DFT results

1. hexagonal GaN, Fe–S defect pair (Fe_Ga–S_N), q = +1, S = 5/2, approximately C_3v symmetry: PBEsol on HSE06 geometries net spin on all the Fe atoms 3.74 electrons, net spin on all the Ga atoms 0.18 electrons, net spin on all the N atoms 0.93 electrons, net spin on all the S atoms 0.15 electrons
2. β-Ga2O3 (space group C2/m), Fe on Ga's site next to Mg on Ga's site, charge -1, spin 5/2, on the Ga site with 6 O at a mean 2.00 Å and the Ga site with 6 O at a mean 2.00 Å, about C1 symmetry: PBEsol on HSE06 geometries net spin on all the Fe atoms 4.04 electrons, net spin on all the Ga atoms 0.07 electrons, net spin on all the Mg atoms 0.00 electrons, net spin on all the O atoms 0.89 electrons